oxidation of the Ge-Ge bond in the Ge(GeH<sub>3</sub>)<sub>3</sub>-GeH<sub>3</sub> cluster (a model for germanium) by H<sub>2</sub>O<sub>2</sub> in the presence of NH<sub>3</sub> in aqueous medium, microsolvated by 3 additional waters, 1 M etchant with its components preassociated, oxidation in a single step
functional: r2SCAN-D4/SMD//B3LYP-D4
remark: this method missed its lab check
relative Gibbs energy of the pre-reactive complex (25 °C, separated reactants as zero): 26.4 kJ/mol
ΔG‡ (separated-reactant reference), 2 Ge-O bonds form while Ge-Ge and O-O break and H transfers, 25 °C: 91.9 kJ/mol
ΔG<sub>PC</sub> relative to isolated reactants (T = 25 °C): -303.2 kJ/mol

HF-mediated scission, with H<sub>3</sub>O⁺ present, of the Ge-Ge σ bond in GeH(GeH<sub>3</sub>)<sub>2</sub>-GeH<sub>3</sub> in water (cluster model of germanium), 3 explicit H2O added, c(etchant) = 1 mol/L, etchant parts already associated, dissociative
functional: LC-ωPBE-D3(BJ)/SMD//B3LYP-D4
remark: this method missed its lab check; a structure keeps a stray imaginary mode
relative Gibbs energy of the pre-reactive complex (25 °C, separated reactants as zero): 26.2 kJ/mol

Ti–O bond scission in TiF<sub>3</sub>-OTi(OH)<sub>3</sub>, a molecular model of TiO<sub>2</sub>, via acidic hydrolysis with H<sub>3</sub>O⁺ in water, reactants plus 3 explicit H2O, etchant conc. 1 M, hydrolysis route
functional: r2SCAN-D4/SMD//B3LYP-D4
remark: this method missed its lab check; includes the metal's uptake of water; the metal may hold too few waters; forms with a further bridge, which can be much lower, were left out
relative Gibbs energy of the pre-reactive complex (25 °C, separated reactants as zero): -46.3 kJ/mol
transition-state Gibbs energy with respect to the separated reactants (Ti–O scission, 25 °C): 15.6 kJ/mol
ΔG<sub>PC</sub> relative to isolated reactants (T = 25 °C): -3.8 kJ/mol

the aqueous cleavage of the Si-C bond of Si(OH)3-C6H5 (a cluster model of a low-k film, as made or after a plasma) by OH⁻, 3 further explicit waters, etchant at 1 mol/L, associative path
functional: ωB97M-V/C-PCM//B3LYP-D4
remark: this method missed its lab check
relative Gibbs energy of the pre-reactive complex (25 °C, separated reactants as zero): -15.2 kJ/mol
activation free energy from the separated reactants to the first transition state (Si–O bond formation) at 25 °C: 36.4 kJ/mol
ΔG<sub>IM</sub> relative to the sum of the isolated reactants (adduct intermediate, T = 25 °C): 18.4 kJ/mol
Gibbs free energy of TS2 (Si–C bond cleavage with H transfer) relative to the separated reactants at 25 °C: 94.6 kJ/mol
ΔG<sub>PC</sub> relative to isolated reactants (T = 25 °C): -105.1 kJ/mol

wet-etch reaction in which liquid water breaks the Si-Si bond of silicon modeled as a Si(SiH<sub>3</sub>)(OH)<sub>2</sub>-SiH<sub>3</sub> cluster, 2 additional explicit water molecules, pure water, direct pathway without an adduct
functional: ωB97M-V/C-PCM//B3LYP-D4
remark: this method missed its lab check
relative Gibbs energy of the pre-reactive complex (25 °C, separated reactants as zero): 10.1 kJ/mol
TS1 Gibbs energy minus the sum of the isolated reactant Gibbs energies (Si-O formation, Si-Si scission, T = 25 °C): 102.8 kJ/mol
G<sub>rel</sub> of the intermediate after bond scission and attachment of a new group to the center (25 °C, reference: separated reactants): 92.2 kJ/mol
TS2 free energy referenced to the free reactants (H-transfer step, T = 25 °C): 97.7 kJ/mol
ΔG<sub>PC</sub> relative to isolated reactants (T = 25 °C): -98.3 kJ/mol

wet-etch reaction in which liquid water breaks the Ge-Ge bond of germanium modeled as a GeH<sub>2</sub>(GeH<sub>3</sub>)-GeH<sub>3</sub> cluster, no extra explicit waters, [etchant] = 1 mol/L, direct path with no adduct formed
functional: PBE0-D3(BJ)/SMD//B3LYP-D4
remark: this method missed its lab check
relative Gibbs energy of the pre-reactive complex (25 °C, separated reactants as zero): 10.0 kJ/mol
TS ΔG relative to infinitely separated reactants, Ge-O bond formation, Ge-Ge bond cleavage and H transfer, 25 °C: 195.7 kJ/mol
ΔG<sub>PC</sub> relative to isolated reactants (T = 25 °C): 41.7 kJ/mol

the aqueous cleavage of the Si-O bond of Si(NH2)(OH)2-OSiH3 (a cluster model of silicon oxynitride) by F⁻ with NH4⁺, 3 further explicit waters, etchant at 1 mol/L, its parts already together, associative path
functional: ωB97M-V/SMD//B3LYP-D4
remark: this method missed its lab check
relative Gibbs energy of the pre-reactive complex (25 °C, separated reactants as zero): 15.3 kJ/mol
activation free energy from the separated reactants to the first transition state (Si–F bond formation) at 25 °C: 32.1 kJ/mol
ΔG<sub>IM</sub> relative to the sum of the isolated reactants (adduct intermediate, T = 25 °C): 21.7 kJ/mol
free energy of the second transition state (Si–O bond breaking) relative to the isolated reactants at 25 °C: 56.8 kJ/mol
ΔG<sub>PC</sub> relative to isolated reactants (T = 25 °C): 1.0 kJ/mol

cleavage of the Ta–O bond by aqueous F⁻ in the TaO(OH)<sub>2</sub>-OTaO(OH)<sub>2</sub> cluster model of Ta<sub>2</sub>O<sub>5</sub>, 1 additional explicit water molecule(s), 1 M etchant, pathway starting with coordination of the new group to the metal
functional: ωB97M-V/C-PCM//B3LYP-D4
remark: this method missed its lab check; includes the metal's uptake of water; the metal may hold too few waters; with so few waters the separated reactants lie too high, so the etchant seems too reactive; forms with a further bridge, which can be much lower, were left out
relative Gibbs energy of the pre-reactive complex (25 °C, separated reactants as zero): -61.9 kJ/mol
G(intermediate) − G(separated reactants) at 25 °C (bond intact, new non-aqua ligand on the metal): -136.6 kJ/mol
free energy of the second transition state (Ta–O bond breaking) relative to the isolated reactants at 25 °C: -72.1 kJ/mol
ΔG<sub>PC</sub> relative to isolated reactants (T = 25 °C): -78.2 kJ/mol

Si–N bond cleavage in Si(OH)3-NHSi(OH)3 (a silicon nitride cluster model) by HF2⁻ with NH4⁺ in aqueous solution, 3 further explicit waters, etchant at 1 mol/L, its parts already together, associative path
functional: r2SCAN-D4/SMD//B3LYP-D4
remark: this method missed its lab check
relative Gibbs energy of the pre-reactive complex (25 °C, separated reactants as zero): -2.7 kJ/mol
activation free energy from the separated reactants to the first transition state (Si–F bond formation) at 25 °C: 38.5 kJ/mol
relative free energy ΔG of the adduct IM1 at 25 °C (separated reactants taken as zero): 16.8 kJ/mol
TS2 free energy referenced to the free reactants (H-transfer step, T = 25 °C): 22.0 kJ/mol
Gibbs free energy change from the separated reactants to the second intermediate, an adduct, at 25 °C: -18.1 kJ/mol
Gibbs free energy change from the isolated reactants to transition state 3 (silicon–nitrogen bond scission) at 25 °C: -13.4 kJ/mol

Si-Si scission by OH⁻(aq) (Si model cluster: Si(OH)<sub>3</sub>-SiH(SiH<sub>3</sub>)<sub>2</sub>), extra explicit waters: 3, etchant: 1 M, mechanism: associative
functional: PBE0-D3(BJ)/SMD//B3LYP-D4
remark: this method missed its lab check
relative Gibbs energy of the pre-reactive complex (25 °C, separated reactants as zero): -20.5 kJ/mol
G<sub>rel</sub> of the Si–O bond-forming, H-transfer transition state TS1 (25 °C, zero at separated reactants): 40.0 kJ/mol
relative free energy ΔG of the adduct IM1 at 25 °C (separated reactants taken as zero): 14.4 kJ/mol
G<sub>rel</sub> of intermediate 2 after bond scission and attachment of a new group to the center (25 °C, reference: separated reactants): -38.8 kJ/mol
relative Gibbs energy of the third transition state (hydrogen transfer, 25 °C, separated reactants = 0): -28.5 kJ/mol
ΔG<sub>PC</sub> relative to isolated reactants (T = 25 °C): -89.9 kJ/mol

aqueous cleavage of the Si-O bond of Si(CH=CH2)(CH3)2-OSiH3 (a cluster model of a silylated oxide or low-k film) by H3PO4, 1 M etchant, +3 explicit H2O, direct reaction, no adduct formed
functional: ωB97M-V/C-PCM//B3LYP-D4
remark: this method missed its lab check
relative Gibbs energy of the pre-reactive complex (25 °C, separated reactants as zero): 33.8 kJ/mol
G(TS) − G(separated reactants) at 25 °C for forming Si-O, breaking Si-O and transferring 3 H: 105.6 kJ/mol
ΔG<sub>PC</sub> relative to isolated reactants (T = 25 °C): 16.9 kJ/mol

Si cluster model Si(SiH<sub>3</sub>)<sub>3</sub>-H undergoing Si-H oxidation by aqueous HO<sub>2</sub>⁻, explicit solvation by 4 extra waters, 1 molar etchant, oxidation in more than one elementary step
functional: r2SCAN-D4/SMD//B3LYP-D4
remark: this method missed its lab check
relative Gibbs energy of the pre-reactive complex (25 °C, separated reactants as zero): 29.9 kJ/mol
activation free energy from the separated reactants to the first transition state (Si–O bond formation) at 25 °C: 38.6 kJ/mol
ΔG<sub>IM</sub> relative to the sum of the isolated reactants (adduct intermediate, T = 25 °C): 26.3 kJ/mol
G(TS2) − G(separated reactants) at 25 °C (TS2: H–O formation, Si–H and O–O cleavage): 51.6 kJ/mol
ΔG<sub>PC</sub> relative to isolated reactants (T = 25 °C): -401.4 kJ/mol

the aqueous cleavage of the Si-Si bond of SiF2-Si on an edge of a ten-atom cage cut from silicon and capped with H, as on a (100) face (a cluster model of silicon) by F⁻ with NH4⁺, 3 further explicit waters, etchant at 1 mol/L, its parts already together, associative path
functional: r2SCAN-D4/SMD//B3LYP-D4
remark: this method missed its lab check
relative Gibbs energy of the pre-reactive complex (25 °C, separated reactants as zero): 15.7 kJ/mol
activation free energy from the separated reactants to the first transition state (Si–F bond formation) at 25 °C: 20.4 kJ/mol
relative free energy ΔG of the adduct IM1 at 25 °C (separated reactants taken as zero): -5.3 kJ/mol
G<sub>rel</sub> of intermediate 2 after bond scission and attachment of a new group to the center (25 °C, reference: separated reactants): 40.0 kJ/mol
Gibbs free energy change ΔG from the free reactants to the 3rd intermediate (bond broken, central atom bearing a new group) at 25 °C: 30.2 kJ/mol
Gibbs free energy of the fourth transition state (H transfer) relative to the separated reactants at 25 °C: 26.5 kJ/mol

the aqueous cleavage of the Si-O bond of SiH(OH)2-OSiH3 (a cluster model of hydrogen silsesquioxane) by HF with H3O⁺, 3 further explicit waters, etchant at 1 mol/L, its parts already together, associative path
functional: PBE0-D3(BJ)/SMD//B3LYP-D4
remark: this method missed its lab check
relative Gibbs energy of the pre-reactive complex (25 °C, separated reactants as zero): 17.7 kJ/mol

the aqueous cleavage of the Mo-O bond of MoO2(OH)-OMoO2OH (a cluster model of MoO3) by HF2⁻, 1 further explicit water, etchant at 1 mol/L, a path on which the metal first binds the new group
functional: r2SCAN-D4/SMD//B3LYP-D4
remark: this method missed its lab check; includes the metal's uptake of water; the metal may hold too few waters; with so few waters the separated reactants lie too high, so the etchant seems too reactive; forms with a further bridge, which can be much lower, were left out
relative Gibbs energy of the pre-reactive complex (25 °C, separated reactants as zero): -27.7 kJ/mol
G<sub>rel</sub> of the Mo–F bond-forming, H-transfer transition state TS1 (25 °C, zero at separated reactants): -14.4 kJ/mol
Gibbs energy change at 25 °C from the separated reactants to the first intermediate (bond uncleaved, metal bearing a new group other than water): -47.5 kJ/mol
free energy of the Mo–F bond-forming/H-transfer transition state TS2 at 25 °C relative to the reactants at infinite separation: -41.2 kJ/mol
Gibbs free energy of the second intermediate (bond intact, new non-water ligand on the metal) relative to the separated reactants at 25 °C: -57.5 kJ/mol
free energy of the third transition state (Mo-O bond breaking with hydrogen transfer) with respect to the isolated reactants at 25 °C: -34.1 kJ/mol

cleavage of the Ge–Ge bond in the Ge cluster model Ge(OH)<sub>3</sub>-GeH<sub>3</sub> by aqueous NH<sub>2</sub>O⁻, extra explicit waters: 3, etchant: 1 M, mechanism: associative
functional: PBE0-D3(BJ)/SMD//B3LYP-D4
remark: this method missed its lab check
relative Gibbs energy of the pre-reactive complex (25 °C, separated reactants as zero): -9.9 kJ/mol
activation free energy from the separated reactants to the first transition state (Ge–O bond formation) at 25 °C: 18.4 kJ/mol
relative free energy ΔG of the adduct IM1 at 25 °C (separated reactants taken as zero): 4.3 kJ/mol
relative Gibbs energy of TS2 (Ge-Ge cleavage, 25 °C, separated reactants = 0): 75.4 kJ/mol
G<sub>rel</sub> of intermediate 2 after bond scission and attachment of a new group to the center (25 °C, reference: separated reactants): 60.4 kJ/mol
relative Gibbs energy of the third transition state (hydrogen transfer, 25 °C, separated reactants = 0): 75.1 kJ/mol

Si–H bond of SiH(NH<sub>2</sub>)<sub>2</sub>–H, a polysilazane or hydrogen-rich nitride cluster model, cleaved by HF<sub>2</sub>⁻ in water, extra explicit waters: 3, etchant: 1 M, mechanism: associative
functional: r2SCAN-D4/SMD//B3LYP-D4
remark: this method missed its lab check
relative Gibbs energy of the pre-reactive complex (25 °C, separated reactants as zero): 18.3 kJ/mol
activation free energy from the separated reactants to the first transition state (Si–F bond formation) at 25 °C: 26.3 kJ/mol
relative free energy ΔG of the adduct IM1 at 25 °C (separated reactants taken as zero): -31.0 kJ/mol
ΔG(TS2) vs. separated reactants (Si–O formation, 2 H transfers, 25 °C): 22.1 kJ/mol
Gibbs free energy change from the separated reactants to the second intermediate, an adduct, at 25 °C: -52.7 kJ/mol
Gibbs free energy change from the isolated reactants to transition state 3 (silicon–hydrogen bond scission) at 25 °C: 30.4 kJ/mol

the aqueous oxidation of the Si-Si bond of SiH(NH2)2-SiH3 (a cluster model of silicon-rich nitride) by H2O2, 3 further explicit waters, etchant at 1 mol/L, multistep oxidation
functional: DLPNO-CCSD(T)/CBS//B3LYP-D4 plus ωB97M-V/SMD solvation
remark: this method missed its lab check
relative Gibbs energy of the pre-reactive complex (25 °C, separated reactants as zero): 25.5 kJ/mol
ΔG<sub>IM</sub> relative to the sum of the isolated reactants (adduct intermediate, T = 25 °C): -8.5 kJ/mol
TS2 free energy relative to the sum of the isolated reactants (Si-O forms as Si-Si and O-O break with H transfer, T = 25 °C): 20.0 kJ/mol
ΔG<sub>PC</sub> relative to isolated reactants (T = 25 °C): -571.5 kJ/mol

reaction in water in which HF, acting with acetic acid, cleaves the Si–Ge bond of a SiH<sub>2</sub>(GeH<sub>3</sub>)-GeH<sub>3</sub> cluster used to model SiGe, extra explicit H2O: 3, etchant: 1 mol/L, preassociated, mechanism: associative
functional: PBE0-D3(BJ)/SMD//B3LYP-D4
remark: this method missed its lab check
relative Gibbs energy of the pre-reactive complex (25 °C, separated reactants as zero): 30.8 kJ/mol

aqueous cleavage of the Si-N bond of Si(NH<sub>2</sub>)<sub>2</sub>F-N(SiH<sub>3</sub>)<sub>2</sub> (a cluster model of silicon nitride) by the HO<sub>2</sub>⁻ anion with its O-O bond intact, extra explicit waters: 3, etchant: 1 M, mechanism: associative
functional: ωB97M-V/SMD//B3LYP-D4
remark: this method missed its lab check
relative Gibbs energy of the pre-reactive complex (25 °C, separated reactants as zero): 16.2 kJ/mol
G<sub>rel</sub> of the Si–O bond-forming, H-transfer transition state TS1 (25 °C, zero at separated reactants): 37.1 kJ/mol
relative free energy ΔG of the adduct IM1 at 25 °C (separated reactants taken as zero): -10.4 kJ/mol
TS2 free energy referenced to the free reactants (H-transfer step, T = 25 °C): 2.0 kJ/mol
Gibbs free energy change from the separated reactants to the second intermediate, an adduct, at 25 °C: -6.6 kJ/mol
ΔG(separated reactants → TS3, 25 °C) for Si–O formation coupled with 2 H transfers: 36.8 kJ/mol

aqueous oxidation of the Si-Sb bond of SiF3-SbH2 (a cluster model of antimony-doped silicon) by H2O2, explicit solvation by 3 extra waters, 1 molar etchant, oxidation in more than one elementary step
functional: PBE0-D3(BJ)/SMD//B3LYP-D4
remark: this method missed its lab check
relative Gibbs energy of the pre-reactive complex (25 °C, separated reactants as zero): 32.2 kJ/mol
G<sub>rel</sub> of the Si–O bond-forming, H-transfer transition state TS1 (25 °C, zero at separated reactants): 35.2 kJ/mol
ΔG<sub>IM</sub> relative to the sum of the isolated reactants (adduct intermediate, T = 25 °C): 30.4 kJ/mol
relative Gibbs energy of TS2 at 25 °C (forming Sb–O, breaking Si–Sb and O–O, transferring H, separated reactants = 0): 42.9 kJ/mol
ΔG<sub>PC</sub> relative to isolated reactants (T = 25 °C): -400.5 kJ/mol

HF-assisted aqueous peroxyacetic acid oxidation of Si-H in the Si(SiH<sub>3</sub>)(OH)<sub>2</sub>-H model cluster of silicon, 3 additional explicit water molecules, 1 M preassociated etchant, stepwise oxidation
functional: PBE0-D3(BJ)/SMD//B3LYP-D4
remark: this method missed its lab check
relative Gibbs energy of the pre-reactive complex (25 °C, separated reactants as zero): 7.7 kJ/mol
Gibbs energy change at 25 °C on going from the separated reactants to transition state 1 (Si-O formation accompanied by 3 H transfers): 56.1 kJ/mol
ΔG<sub>IM</sub> relative to the sum of the isolated reactants (adduct intermediate, T = 25 °C): 44.9 kJ/mol
Gibbs energy of TS II relative to the separated reactants, H–O bond formation, Si–H bond cleavage, O–O bond cleavage and 4 H transfers, 25 °C: 81.3 kJ/mol
ΔG<sub>PC</sub> relative to isolated reactants (T = 25 °C): -459.3 kJ/mol

aqueous cleavage of the Si-O bond of Si-OH at a corner of the cube Si8O12, whose other corners bear H (a cluster model of SiO2) by water (helped by H3PO4), extra explicit waters: 3, etchant: 1 M, mechanism: associative
functional: r2SCAN-D4/SMD//B3LYP-D4
remark: this method missed its lab check
relative Gibbs energy of the pre-reactive complex (25 °C, separated reactants as zero): 8.4 kJ/mol
Gibbs energy change at 25 °C on going from the separated reactants to transition state 1 (Si-O formation accompanied by 2 H transfers): 72.7 kJ/mol
free energy of the second transition state (Si–O bond breaking) relative to the isolated reactants at 25 °C: 68.4 kJ/mol
ΔG<sub>PC</sub> relative to isolated reactants (T = 25 °C): 13.4 kJ/mol

water-induced Sc–O bond scission in aqueous Sc(OH)<sub>2</sub>(H<sub>2</sub>O)-OSc(OH)<sub>2</sub>(H<sub>2</sub>O) (a molecular model of Sc<sub>2</sub>O<sub>3</sub>), 3 extra explicit H2O, pure water, hydrolysis reaction
functional: r2SCAN-D4/SMD//B3LYP-D4
remark: this method missed its lab check; includes the metal's uptake of water; the metal may hold too few waters; forms with a further bridge, which can be much lower, were left out
relative Gibbs energy of the pre-reactive complex (25 °C, separated reactants as zero): -67.5 kJ/mol
transition-state Gibbs energy with respect to the separated reactants (Sc–O scission, 25 °C): -37.7 kJ/mol
ΔG<sub>PC</sub> relative to isolated reactants (T = 25 °C): -45.5 kJ/mol